Simulation summary

KWO3(NO3) (P21), no spin | r2SCAN+rVV10 | enthalpy of formation -1.6 eV per atom
Ge (P2_1, monoclinic) | DFT-r2SCAN | enthalpy of formation 0.2 eV per atom
Hf1 O4 Ra2 (P2_1/c, monoclinic) | DFT-HSE06 | enthalpy of formation -3.0 eV per atom
Pt2TeSe4 (P-3) | r2SCAN+rVV10 | enthalpy of formation -0.4 eV per atom
B2 Bi1 Ca1 Fe1 O7 (Cmm2, orthorhombic) | DFT-r2SCAN | enthalpy of formation -2.3 eV per atom
Al1 Bi1 O4 (I4_1md, tetragonal) | DFT-r2SCAN | enthalpy of formation -1.8 eV per atom
Mn1 Sb1 Ti6 (Pm-3, cubic) | DFT-PBEsol | enthalpy of formation -0.2 eV per atom
B4 In3 (C2/m, monoclinic) | DFT-PBEsol | enthalpy of formation 0.1 eV per atom
Mo2 N3 Sc1 (P6_3/mcm, hexagonal) | DFT-r2SCAN | enthalpy of formation -0.9 eV per atom
HfZr2O6 (R-3m) | DFT-r2SCAN | enthalpy of formation -3.5 eV per atom
FeRuRhSn (F-43m) | DFT-r2SCAN | enthalpy of formation -0.3 eV per atom
Cr1 In1 S2 (P6_3/mmc, hexagonal) | DFT-r2SCAN | enthalpy of formation -0.8 eV per atom
Ac1 S3 Sb1 (Pna2_1, orthorhombic) | r2SCAN+rVV10 | enthalpy of formation -1.4 eV per atom
Lu2 S4 Zn1 (Fd-3m, cubic) | DFT-r2SCAN | enthalpy of formation -1.9 eV per atom
Ca1 Mg1 Se2 (R-3m, rhombohedral) | r2SCAN+rVV10 | enthalpy of formation -1.9 eV per atom
Fe2 Sc1 Si2 (I4/mmm, tetragonal) | DFT-r2SCAN | enthalpy of formation -0.5 eV per atom
Al1 Mg1 S5 Sc1 Zn1 (P2_1/m, monoclinic) | optB86b-vdW | enthalpy of formation -1.4 eV per atom
BC3N (R3m) | DFT-r2SCAN | enthalpy of formation -0.5 eV per atom
Co3 Cu2 O5 (P3m1, trigonal) | DFT-r2SCAN | enthalpy of formation -1.1 eV per atom
Bi1 Nb1 O3 (P2_1, monoclinic) | r2SCAN+rVV10 | enthalpy of formation -2.2 eV per atom
Cr1 O4 Se1 Sn1 (P-1, triclinic) | r2SCAN+U+rVV10 | enthalpy of formation -1.7 eV per atom
Pt1 Y1 (Cmcm, orthorhombic) | DFT-r2SCAN | enthalpy of formation -1.3 eV per atom [experiment: Pt1 Y1 (phase not stated): formation enthalpy = -208 kJ/mol (298 K, high temperature calorimetry)]
Cu5 F1 O4 (P-1, triclinic) | DFT-r2SCAN | enthalpy of formation -0.9 eV per atom
O7 Ru1 Te1 Ti1 (P2_1/c, monoclinic) | r2SCAN+rVV10 | enthalpy of formation -1.7 eV per atom
Co1 Cr2 Ga1 (P4/mmm, tetragonal) | DFT-r2SCAN | enthalpy of formation 0.0 eV per atom
Ba1 K2 S5 Ti1 (P2_1, monoclinic) | rev-vdW-DF2 | enthalpy of formation -1.5 eV per atom
Al5 Be11 Co10 (P4/mmm, tetragonal) | DFT-r2SCAN | enthalpy of formation -0.3 eV per atom
SrCa2CuFe2O7 (P4/mmm) | r2SCAN+U | enthalpy of formation -2.3 eV per atom
Ga2 Mg2 O5 (Pbam, orthorhombic) | DFT-r2SCAN | enthalpy of formation -2.4 eV per atom
Ag1 Cr1 Ge2 (P1, triclinic) | DFT-r2SCAN | enthalpy of formation 0.1 eV per atom
Be3 Co1 Cu2 Fe1 (I4mm, tetragonal) | DFT-r2SCAN | enthalpy of formation -0.1 eV per atom
Be1 Si3 Th2 (Fmmm, orthorhombic) | DFT-r2SCAN | enthalpy of formation -0.6 eV per atom